First-principles data

- epsilon-NbN [P63/mmc]: r2SCAN net spin moment 0.00 μB per atom
- ZrTaB4 [P6/mmm]: r2SCAN net spin moment 0.00 μB per atom
- W8Ge [R-3]: r2SCAN net spin moment 0.00 μB per atom
- BeGa2SiAs4 [I-42m, no. 121]: r2SCAN net spin moment 0.00 μB per atom